hybrid DFT (HSE06) gives Pb2SnO4 in P42/mbc a calculated smallest direct band-gap energy Eg,dir of 3.31 eV and a calculated Eg (with SOC) of 3.09 eV.

r2SCAN+U predicts that triclinic nickel rhodium oxide (Ni5Rh2O8) in No. 2 has a calculated smallest direct band-gap energy Eg,dir of 1.41 eV.

DFT (r2SCAN) gives Na2MgSiSe4 in C2 a calculated smallest direct band-gap energy Eg,dir of 3.14 eV.

hybrid DFT (HSE06) gives orthorhombic scandium selenide (Sc2Se3) in No. 70 a calculated smallest direct band-gap energy Eg,dir of 1.38 eV and a calculated Eg (with SOC) of 1.22 eV. In the lab, it shows a band gap of 2.13 eV.

hybrid DFT (HSE06) predicts that CsBiO2 in C2/c has a calculated smallest direct band-gap energy Eg,dir of 3.43 eV, a calculated Eg (with SOC) of 3.35 eV, a crystal density of 6.13 g/cm3 and a ΔE vs. competing phases of -21 meV atom⁻¹.

hybrid DFT (HSE06) gives tetragonal perovskite PbVO3 a calculated smallest direct band-gap energy Eg,dir of 3.42 eV, a crystal density of 7.22 g/cm3 and a ΔE vs. competing phases of 7 meV atom⁻¹.

hybrid DFT (HSE06) gives rhombohedral lutetium copper oxide (LuCuO2) in No. 166 a calculated smallest direct band-gap energy Eg,dir of 4.09 eV, a calculated Eg (with SOC) of 3.84 eV, a crystal density of 7.65 g/cm3 and a ΔE vs. competing phases of -6 meV atom⁻¹.

hybrid DFT (HSE06) gives monoclinic AgPO3 in No. 15 a calculated smallest direct band-gap energy Eg,dir of 4.11 eV.

hybrid DFT (HSE06) predicts that rhombohedral NaMgZnBeScSe5 in No. 160 has a calculated smallest direct band-gap energy Eg,dir of 3.09 eV.

hybrid DFT (HSE06) predicts that monoclinic BeAl4B2O10 in No. 14 has a calculated smallest direct band-gap energy Eg,dir of 8.50 eV.

HSE06+D3 gives orthorhombic HgAuTeI in No. 51 a calculated smallest direct band-gap energy Eg,dir of 1.24 eV, a calculated Eg (with SOC) of 1.16 eV, a crystal density of 8.66 g/cm3 and a ΔE vs. competing phases of 96 meV atom⁻¹.

hybrid DFT (HSE06) gives SrY2Al2O7 in I4/mmm a calculated smallest direct band-gap energy Eg,dir of 5.88 eV.